First-principles data

Task: estimate the vdW-DF2 result for LaCu2 (P6/mmm, No. 191).
Answer: E_form -0.40 eV atom⁻¹

Q: What does DFT-LDA give for orthorhombic VIr?
A: The E_form is -0.53 eV atom⁻¹.

In the lab, Mg2SiO4 (Pnma) shows a formation enthalpy of -2178 kJ/mol (forsterite, 298 K).
Task: estimate the HSEsol result for forsterite (Mg2SiO4) (Pnma).
Answer: E_form -3.02 eV atom⁻¹

Task: estimate the PBE+U result for indium orthovanadate (InVO4) (Cmcm, No. 63).
Answer: E_form -2.20 eV atom⁻¹